- ordered InSe0.875S0.125 (Pm, No. 6): r²SCAN+D3(BJ) hole mass (harmonic mean over directions) 0.241 m_e
- Hf3S4Se2, sheet, biaxial in-plane strain ε = -1.5%: PBE hole mass (harmonic mean over directions) 0.212 m_e, energy relative to the unstrained cell 6.063 meV/atom, mean in-plane stress, positive in tension -1.456 N/m
- ordered AlAs0.75P0.25 (P-43m, No. 215): LDA hole mass (harmonic mean over directions) 0.262 m_e, shear modulus (Hill average) 44.36 GPa, Young's modulus (Hill average) 111.8 GPa, elastic constant C11 118.1 GPa, elastic constant C12 57.67 GPa
- ordered Sn0.1Si0.4Ge0.5 (I-4, No. 82), under uniaxial strain of -0.5% in the [001] direction: r2SCAN hole mass (harmonic mean over directions) 0.140 m_e, energy relative to the unstrained cell 0.215 meV/atom, uniaxial stress, positive in tension -0.542 GPa
- Mg2SnTiO6 (magnesium tin titanium oxide) (P4mm, No. 99): r2SCAN hole mass (harmonic mean over directions) 4.292 m_e
- Sr2CaGa3Si3H3 (R3, No. 146): PBEsol (remark: doubtful: the gap is so narrow that the bands may be inverted) hole mass (harmonic mean over directions) 0.372 m_e
- Mo4SSe5Te2 (Pm, No. 6), ε = -2.25% along [010], all other strain components zero: LDA hole mass (harmonic mean over directions) 1.149 m_e
- ordered NiCl1.5Br0.5 (C2/m, No. 12), (001)-plane biaxial strain: +3%, cell clamped out of plane: LDA hole mass (harmonic mean over directions) 1.178 m_e, largest spin moment on one atom 1.407 μB
- NaAlTe2 (sodium aluminum telluride) (I4/mcm, No. 140), ε = +4.5% along [100], all other strain components zero: PBEsol (remark: doubtful) hole mass (harmonic mean over directions) 0.727 m_e
- B1 lithium chloride: RPBE (remark: doubtful) hole mass (harmonic mean over directions) 1.230 m_e
- Mg4HfSiO8 (C2/m, No. 12), under uniaxial strain of -2% in the [010] direction: PBE (remark: doubtful) hole mass (harmonic mean over directions) 3.077 m_e
- strontium stannate (SrSnO3) (Imma, No. 74): PBE (remark: doubtful) hole mass (harmonic mean over directions) 1.832 m_e